Calculated properties

| crystal | system | theory | remark | result |
|---|---|---|---|---|
| CH3O adsorbed on Si-terminated PtSi(011) (axes b < a < c) | - | optB88-vdW//rev-vdW-DF2 | the same calculation in rev-vdW-DF2 missed its lab check | ΔE_f (vs. CH4(g), H2O(g), H2(g)) -0.56 eV |
| gas-phase reaction HfI4 + Si(OH)2(OSiH3)2 → Hf(OSi(OH)(OSiH3)2)I3 + HI | second reactant: a molecular model of a geminal silanol; surface modeled: silica | ωB97X-D3(BJ) | - | Hf–I interatomic distance for the bond that reacts in the first reactant 2.64 Å; Mayer bond order (MBO) of the reactive Hf–I bond in the first reactant 1.26; atomic charge of Hf in the first reactant from Hirshfeld population analysis 0.39 e; H–O bond length (reacting bond, second reactant) 0.96 Å; BO_Mayer(H–O) of the reacting bond in reactant 2 0.93 |
| amorphous Si3N4 with 4.3×10¹⁴ cm⁻² NH2 and 4.3×10¹⁴ cm⁻² NH | reaction [C2H3O2]* + Ru(cymene)(chd) → [C2H3O2]Ru(cymene)* + chd (Ru(cymene)(chd) = (1,3-cyclohexadiene)(p-cymene)ruthenium) at a full inhibitor layer of acetic acid (bound by AcOH + NH2* → C2H3O2* + NH3; 4.3 per nm²), surface cell area 1.16 nm² | r2SCAN+rVV10 | not checked against measurements; its edge-sharing tetrahedra may be unusually reactive; one patch of a glass that a learned potential made; the slab has a lower form | overall reaction energy, separated reactants to separated products 2.32 eV |
| a-HfO2 slab with 6.7 surface OH per nm² | reaction HfCp2Me2 → Hf(C5H5)2Me* + Me* (HfCp2Me2 = bis(cyclopentadienyl)dimethylhafnium), surface cell area 1.19 nm², p = 10 Pa | transition-state theory on optB88-vdW//r2SCAN+rVV10 | r2SCAN+rVV10 missed its lab check on sticking probabilities; a lower path may exist; one patch of a glass that a learned potential made; the product can fall back, so it assumes a further step that takes 1 s; with estimated vibrations | log10 of the site-normalised net rate (s⁻¹) at 150 °C, parallel reactions not considered -5.6; log10 of the site-normalised net rate (s⁻¹) at 250 °C, parallel reactions not considered -6.1; log10 of the site-normalised net rate (s⁻¹) at 350 °C, parallel reactions not considered -7.7; log10 of the site-normalised net rate (s⁻¹) at 450 °C, parallel reactions not considered -8.8 |
| gas-phase reaction Al(CH2CHCH2)(CH3)2 → AlH(CH3)2 + CH2CCH2 | - | PBE0-D3(BJ) | a bond opens before this saddle, over an unknown barrier | magnitude of the imaginary frequency at the transition state 570 cm⁻¹; length of the breaking C-H bond in the transition state 1.822 Å; length of the breaking Al-C bond in the transition state 2.186 Å; d(Al–H) at the transition state for the incipient bond 1.646 Å |
| amorphous oxide with a metal composition of In:Ga:Zn = 5:1:6 | O atom (neighbours Zn at 1.96 Å (which has 5 O), Zn at 2.05 Å (4 O), In at 2.16 Å (6 O), In at 2.24 Å (5 O)), quenched structure 1, no defects | r2SCAN | not checked against measurements; a learned potential made the glass | O 1s BE shift (initial state only) vs. mean O BE of the defect-free film -0.12 eV |
| ligand-exchange pathway from GeCl4 + Zn(C2H5)2 to GeCl3CH2CH3 + Zn(C2H5)Cl in the gas phase | - | CCSD(T)//ωB97X-D3(BJ) | not checked against measurements | enthalpy of reaction at 298 K -124.7 kJ/mol |
| gaseous SiF3(OSiMe3) | name: trifluoro(trimethylsiloxy)silane | PBE0-D3(BJ)//ωB97X-D3(BJ) | not checked against measurements; the ion is at best metastable | vertical detachment energy (VDE) of the anion 2.22 eV |